At the r2SCAN+rVV10 level, CuSO3 (C2/m, #12) shows a 11 component of the elastic stiffness tensor in Voigt notation of 32.8 GPa, a 12 component of the elastic stiffness tensor in Voigt notation of 42.9 GPa, a 13 component of the elastic stiffness tensor in Voigt notation of 17.1 GPa, a 22 component of the elastic stiffness tensor in Voigt notation of 128 GPa, a 23 component of the elastic stiffness tensor in Voigt notation of 20.0 GPa and a 33 component of the elastic stiffness tensor in Voigt notation of 34.1 GPa.

According to r2SCAN+rVV10, CuAl(SO4)2Cl·14H2O (P-1) has a 45 component of the elastic stiffness tensor in Voigt notation of -0.3 GPa, a 46 component of the elastic stiffness tensor in Voigt notation of 0.7 GPa and a 56 component of the elastic stiffness tensor in Voigt notation of 1.3 GPa.

According to r2SCAN+rVV10, Cs2MnSnTe4 (Fddd, #70) has a 44 component of the elastic stiffness tensor in Voigt notation of 3.4 GPa, a 55 component of the elastic stiffness tensor in Voigt notation of 5.5 GPa and a 66 component of the elastic stiffness tensor in Voigt notation of 8.4 GPa.

According to r2SCAN, monazite-type thorium silicate has a 46 component of the elastic stiffness tensor in Voigt notation of -14.2 GPa.

At the r2SCAN level, Ca2SnS3 (P-3m1, #164) shows a 11 component of the elastic stiffness tensor in Voigt notation of 105 GPa, a 12 component of the elastic stiffness tensor in Voigt notation of 31.2 GPa, a 13 component of the elastic stiffness tensor in Voigt notation of 41.9 GPa, a 33 component of the elastic stiffness tensor in Voigt notation of 103 GPa, a 44 component of the elastic stiffness tensor in Voigt notation of 47.7 GPa and a 14 component of the elastic stiffness tensor in Voigt notation of 13.2 GPa.

According to r2SCAN+U, Ca2CoAlO5 (P1, #1) has a 44 component of the elastic stiffness tensor in Voigt notation of 78.6 GPa, a 55 component of the elastic stiffness tensor in Voigt notation of 72.3 GPa, a 66 component of the elastic stiffness tensor in Voigt notation of 68.3 GPa, a 14 component of the elastic stiffness tensor in Voigt notation of 1.0 GPa, a 15 component of the elastic stiffness tensor in Voigt notation of -0.5 GPa and a 16 component of the elastic stiffness tensor in Voigt notation of 3.5 GPa.

According to r2SCAN, HfPt6Zn5 (Cmmm, #65) has a 44 component of the elastic stiffness tensor in Voigt notation of 88.5 GPa, a 55 component of the elastic stiffness tensor in Voigt notation of 76.4 GPa and a 66 component of the elastic stiffness tensor in Voigt notation of 111 GPa.

According to r2SCAN, CaLu2O4 (Cmcm, #63) has a 11 component of the elastic stiffness tensor in Voigt notation of 318 GPa, a 12 component of the elastic stiffness tensor in Voigt notation of 67.0 GPa, a 13 component of the elastic stiffness tensor in Voigt notation of 57.2 GPa, a 22 component of the elastic stiffness tensor in Voigt notation of 269 GPa, a 23 component of the elastic stiffness tensor in Voigt notation of 111 GPa and a 33 component of the elastic stiffness tensor in Voigt notation of 231 GPa.

At the r2SCAN+rVV10 level, Sr2IrSbN (P4/mmm) shows a 11 component of the elastic stiffness tensor in Voigt notation of 91.9 GPa, a 12 component of the elastic stiffness tensor in Voigt notation of 26.1 GPa, a 13 component of the elastic stiffness tensor in Voigt notation of 40.2 GPa, a 33 component of the elastic stiffness tensor in Voigt notation of 375 GPa, a 44 component of the elastic stiffness tensor in Voigt notation of 22.0 GPa and a 66 component of the elastic stiffness tensor in Voigt notation of 10.2 GPa.

According to r2SCAN+U, BaMn2Si2O7 (C2/c, #15) has a 11 component of the elastic stiffness tensor in Voigt notation of 86.6 GPa, a 12 component of the elastic stiffness tensor in Voigt notation of 40.1 GPa, a 13 component of the elastic stiffness tensor in Voigt notation of 56.4 GPa, a 22 component of the elastic stiffness tensor in Voigt notation of 102 GPa, a 23 component of the elastic stiffness tensor in Voigt notation of 57.7 GPa and a 33 component of the elastic stiffness tensor in Voigt notation of 121 GPa.

At the r2SCAN level, Y6CrO12 (R-3, #148) shows a 15 component of the elastic stiffness tensor in Voigt notation of 11.2 GPa.

At the r2SCAN+U level, Fe5O2F8 (P2_1, #4) shows a 11 component of the elastic stiffness tensor in Voigt notation of 181 GPa, a 12 component of the elastic stiffness tensor in Voigt notation of 102 GPa, a 13 component of the elastic stiffness tensor in Voigt notation of 94.0 GPa, a 22 component of the elastic stiffness tensor in Voigt notation of 144 GPa, a 23 component of the elastic stiffness tensor in Voigt notation of 101 GPa and a 33 component of the elastic stiffness tensor in Voigt notation of 168 GPa.